Simulation summary

YC (space group Pna21); r2SCAN+rVV10; energy of formation: -0.39 eV/atom
La<sub>2</sub>PtO<sub>5</sub> (space group No. 140); DFT (r2SCAN); energy of formation: -2.44 eV/atom
MoSi (space group No. 198); DFT (r2SCAN); energy of formation: -0.32 eV/atom
LaZrO<sub>2</sub> (space group No. 143); DFT (r2SCAN); energy of formation: -2.95 eV/atom